Computed values

DFT-PBEsol run on Mo1 N2 W1 in P3m1, neutral molybdenum vacancy (site 1 of 2), 32 atoms per supercell, pure elements as reference finished: defect formation energy = 0.90 eV